DFT results

Formula	Symmetry	Theory	Calculated bandgap [eV]
Ag₂HgSiSe₄	Pmn2₁	HSE06	1.03